Calculated properties

Q: What does rigid-ion Morse (force field) give for GeSi₂O₆ in No. 5 (+1% uniaxial strain parallel to [100])?
A: The lowest zone-center optical phonon frequency (negative if imaginary) is 130.3 cm-1.

Task: estimate the PET-OMat-S (machine-learned potential) result for ReW₂O₉ in No. 65.
Answer: lowest zone-center optical phonon frequency (negative if imaginary) 29.57 cm-1

Q: What does PBEsol+D4 give for CaC2-type strontium acetylide (ε = +3% along [110], all other strain components zero)?
A: The lowest zone-center optical phonon frequency (negative if imaginary) is 155.2 cm-1.

Task: estimate the DFT-LDA result for Al₂ScYN₄ in No. 10 ((001) plane strained biaxially by -1.5%, remaining dimensions unchanged).
Answer: lowest zone-center optical phonon frequency (negative if imaginary) 137.2 cm-1